| formula | case | functional | remark | result |
|---|---|---|---|---|
| a-InGaZnO (In:Ga:Zn = 3:1:1) | 14 Zn atoms, sample 5, generated by quenching, no defect introduced | r2SCAN | not checked against measurements; a learned potential made the glass | average initial-state Zn 1s binding energy shift of the 12 atoms coordinated by 4 O, relative to the average over all Zn atoms -0.07 eV |
| a-InGaZnO (In:Ga:Zn = 4:1:1) | 12 Zn atoms, sample 5, generated by quenching, no defect introduced | r2SCAN | not checked against measurements; a learned potential made the glass | average initial-state Zn 1s binding energy shift of the 6 atoms coordinated by 4 O, relative to the average over all Zn atoms 0.07 eV; average initial-state Zn 1s binding energy shift of the 6 atoms coordinated by 5 O, relative to the average over all Zn atoms -0.07 eV |